Computed values

* Li3SeH [Pm-3m], +0.5% biaxial strain in the (111) plane: hybrid DFT (HSE06) calculated bandgap energy 4.5 eV